DFT results

When a neutral Se-on-S antisite defect (Se_S) (site 1 of 3) in a sheet of HfSSe (27 atoms per supercell) is calculated with HSE06, the calculated largest Eg near the Fermi energy is 1.365 eV and the calculated electronic gap between occupied and empty levels is 1.365 eV.
When BaCdO2 (P4/mmm) is calculated with PBE, the Debye temperature from elastic wave velocities is 307.6 K.